Task: estimate the MS-B86bl result for the point defect Va_{V}× in orthorhombic HfV₂P (space group Cmcm) (24-atom cell).
Answer: mean density of states in a window of roughly ±0.4 eV centred on E_F 0.707 states/eV per atom

Q: What does rev-vdW-DF2 give for MoPtNi4 (space group F-43m)?
A: The mean density of states in a window of roughly ±0.4 eV centred on E_F is 1.014 states/eV per atom.